{"compound": "Bi8Te3", "space_group": "R-3m, #166", "method": "GGA-PBE", "magnetic moment per atom [μB/atom]": 0.0}
{"compound": "Lu7U2N10", "space_group": "R-3m", "method": "r²SCAN", "remark": "the magnetic order is undecided", "magnetic moment per atom [μB/atom]": 0.1}